HSE06 gives Ca₄MgZnP₂As₂ (#8) (remark: doubtful: it includes the strain energy of another functional's geometry) a mixing energy relative to Ca₂MgPAs and Ca₂ZnPAs in the Cmc21 structure of 2.937 meV/atom.